Computed values

SrCsSb (P4/nmm, No. 129) by PET-OMAD-S (machine-learned potential) -> C44 3.75 GPa, ν_VRH 0.316, v_L (polycrystal) 2.454 km s⁻¹, polycrystalline transverse sound velocity 1.272 km s⁻¹, elastic-constant Debye temperature T_D 118.2 K
Cd3Zn2SSe4 (R3m) by MACE-MPA-0+D3(BJ) (machine-learned potential) -> C44 11.66 GPa, ν_VRH 0.371, v_L (polycrystal) 3.740 km s⁻¹, polycrystalline transverse sound velocity 1.693 km s⁻¹, elastic-constant Debye temperature T_D 192.8 K